DFT results

Compound & Space group & Case & Theory & Remark & Work function [eV] \\
\hline
intermetallic HfTiMoPd (110) surface & P4mm, tetragonal & 9.1 Å film & r2SCAN+rVV10 & - & 4.36 \\
intermetallic ScNiCu (100) surface & Cmcm, orthorhombic & 3.9 Å film & r2SCAN & - & 3.95 \\
zirconium tantalum carbide Zr$_{3}$Ta$_{2}$C$_{5}$ & C2/m, monoclinic & (100) surface, 4.7 Å film & r2SCAN & - & 4.77 \\
intermetallic CoPtNi$_{2}$ (100) surface & I$\bar{4}$m2, tetragonal & 9.0 Å film & HISS & doubtful: the cells may be in different spin or electronic states, so their differences needn't come from the stated change & 4.36 \\
Al$_{2}$InIr$_{2}$NiTi$_{3}$ (010) surface & Amm2, orthorhombic & 12.5 Å film & TASK & - & 3.96 \\
intermetallic TaMo$_{6}$ (0001) surface & R$\bar{3}$m, rhombohedral & 19.1 Å film & PBEsol & - & 4.13 \\
hafnium tungsten nitride HfWN & P3m1, trigonal & (11$\bar{2}$0) surface, 6.2 Å film & HSE06 & - & 3.18 \\
intermetallic Ru$_{2}$Rh (10$\bar{1}$0) surface & P$\bar{3}$m1, trigonal & 9.3 Å film & r2SCAN & - & 4.84 \\